Compound & Method & Remark & Distance to the nearest Zr atom (at its lowest site) [Å] & Height above the clean surface's outermost atom (at its lowest site) [Å] & Magnitude of its Hirshfeld spin moment (at its lowest site) [μB] \\
\hline
Mo/Zr(0001) (single adatom) & PBEsol & functionals disagree on its spin & 2.50 & 1.58 & 0.00 \\